1. monoclinic ordered AgAl0.25Ga0.75S2 (C2): rMS-RPBEl (remark: doubtful: it includes the strain energy of another functional's geometry) mixing enthalpy with respect to I-42d AgGaS2 and I-42d AgAlS2 0.814 meV/atom